First-principles data

## LiMnAsO₅ (P1̄, no. 2)
r²SCAN results
maximum local spin moment: 2.880 Bohr magnetons